Calculated properties

Hf₃CoIrCuInSb₂ [P3m1] by r²SCAN => bulk modulus 141 GPa
Pd5PtSb2 [Pbam] by PBEsol => bulk modulus 184 GPa
CaAl₂SiC₃ [P6₃mc] by r²SCAN => bulk modulus 154 GPa
PbBiCuO2Se [P4/nmm] by r2SCAN+rVV10 => bulk modulus 52 GPa